Calculated properties

At the RPBE level, the (100) surface of FeAlF5 [Immm] (9.0 Å film) shows a highest spin moment of any atom of 3.588 μB.

Experiment gives VC (Fm-3m) a mean surface energy of 1.35 J/m². At the DFT (PBE) level, a (001)-oriented surface of B1 VC (10.4 Å film) shows an E_surf of 1.2 J m-2.

At the DFT (PBEsol) level, the (0001) surface of Sc2O3 [R-3c] (9.4 Å film) shows a nearest-neighbor distance averaged over all atoms of 2.022 angstrom, a z_max − z_min of the slab's atomic positions of 7.037 angstrom and a closest atom–atom distance of 1.945 angstrom.

At the PET-OMAD-S (machine-learned potential) level, monoclinic BaSbCl [Cc] shows a lowest optical-branch frequency at the BZ center (negative for an imaginary mode) of 25.17 1/cm.

According to RPBE, Si4GeC3 [P-43m] (remark: doubtful: it includes the strain energy of another functional's geometry) has a formation energy per atom of 0.2 eV per atom.

At the DFT (LDA) level, monoclinic VSnSe4 [P2/m] shows a DOS near E_F (about ±0.2 eV) of 0.643 states/eV per atom, a spin polarization near the Fermi level of 52.47 % and a highest spin moment of any atom of 0.854 μB.

According to PBE+D3, a (0001)-oriented surface of trigonal LiAg2 [P-3m1] (20.4 Å film) has a DOS near E_F (about ±0.2 eV) of 0.277 states/eV per atom.

At the DFT (PBEsol) level, a neutral Y vacancy in YNbO4 [P2/c] (24-atom cell, from the pure elements) shows a defect formation energy of 14.8 eV.

At the DFT (PBEsol) level, a neutral As-on-Al antisite defect (AsAl) (site 1 of 4) in monoclinic Ga3Al4PAs6 [Cm] (42-atom cell) (remark: doubtful) shows a total magnetic moment per cell of 0.102 μB and a highest spin moment of any atom of 0.010 μB.

At the DFT (LDA) level, monoclinic ordered Sn0.5Ge2.5N4 [Pm] shows a computed width of the largest electronic gap close to E_F of 1.605 eV and a computed energy gap between occupied and unoccupied states of 1.605 eV.

At the DFT (PBEsol) level, a neutral Sc-site vacancy (VSc) (site 1 of 2) in trigonal YSc2In3N6 [P3m1] (36-atom cell) (remark: doubtful: the moment doesn't fit the electron count, so bands are partly filled on this k-mesh) shows a computed width of the largest electronic gap close to E_F of 1.574 eV and a computed energy gap between occupied and unoccupied states of 0.000 eV.

According to LAK, monoclinic HfTaRu2O8 [C2/m] (remark: doubtful: it includes the strain energy of another functional's geometry) has a formation energy per atom of -2.5 eV per atom.

In the lab, SnO2 (P42/mnm) shows a density of 6.99 g/cm³. According to DFT (PBEsol), trigonal SnO2 [P3121] has a cell parameter a of 5.227 angstrom, a unit cell dimension c of 6.258 angstrom, a crystal density of 5.071 g/cm3, a nearest-neighbor distance averaged over all atoms of 1.957 angstrom and a closest atom–atom distance of 1.957 angstrom.

At the DFT (PBE) level, a (100)-oriented surface of orthorhombic HFeSe2 [Pnma] (6.0 Å film) (remark: doubtful: it includes the strain energy of another functional's geometry) shows an E_surf of 0.3 J m-2.

According to PBE+D3(BJ), a neutral Ga-on-Te antisite defect (GaTe) (site 2 of 3) in monoclinic GaTe [C2/m] (36-atom cell, Ga-rich) has a defect formation energy of 1.3 eV.

At the PET-OMAD-S+D3(BJ) (machine-learned potential) level, monoclinic Hf2ZrS3Se3 [Cm] shows a Voigt–Reuss–Hill shear modulus of 32.28 GPa and an isotropic Young's modulus in the Voigt–Reuss–Hill (VRH) scheme of 78.11 GPa.